Calculated properties

N₂O(ads) → NO(ads) + N(ads) on Ru(0001) at a C₂H₅ precoverage of 4.9 nm⁻² (lateral cell area: 1.02 nm²) was studied in harmonic transition-state theory on RPBE//rev-vdW-DF2 (remark: the layer has a lower arrangement that the search missed; the layer rearranges into a higher form than its reference, and a lower one may exist; the search may have missed a lower arrangement of the layer; any barrier to entering the layer is left out), where its log10 γ (reaction probability per gas-phase collision with the surface, no blocking by the layer, 300 °C) equals -6.2.

Within harmonic transition-state theory on RPBE//rev-vdW-DF2, RhCl(CO)₂(ads) → Rh(CO)₂(ads) + Cl(ads) on Rh(111) at a CH₃ precoverage of 6.0 nm⁻² (lateral cell area: 1.01 nm²) (remark: the layer rearranges into a higher form than its reference, and a lower one may exist; the search may have missed a lower arrangement of the layer; any barrier to entering the layer is left out; may be too fast, as any rise to the separated fragments isn't counted) is found to have a log10 γ (reaction probability per gas-phase collision with the surface, no blocking by the layer, 300 °C) of -0.2.

the reaction CH3CH2I* → CH2CH2I* + H* on Mo(110) precovered with 10.7 F per nm² (1.12 nm² cell) was studied in harmonic transition-state theory on optB88-vdW//rev-vdW-DF2 (remark: the same calculation in rev-vdW-DF2 missed its lab check on clean surfaces' barriers; the layer has a lower arrangement that the search missed; the barrier may be too high, as the path starts above the reactants' lowest state; the layer rearranges into a higher form than its reference, and a lower one may exist; any barrier to entering the layer is left out), where its log10 γ (reaction probability per gas-phase collision with the surface, no blocking by the layer, 300 °C) equals -3.6.

Within harmonic transition-state theory on r²SCAN+rVV10//rev-vdW-DF2, the reaction Ir(MeCp)(chd)* → Ir(cyclo[CH2CHCHCHCHCH])(MeCp)* + H* on Ir(211) precovered with 7.7 CO per nm² (1.82 nm² cell, chd: 1,3-cyclohexadiene) (remark: the same calculation in rev-vdW-DF2 missed its lab check on clean surfaces' barriers; any barrier to entering the layer is left out; may be too fast, as any rise to the separated fragments isn't counted) is found to have a log10 γ (reaction probability per gas-phase collision with the surface, no blocking by the layer, 300 °C) of 0.0.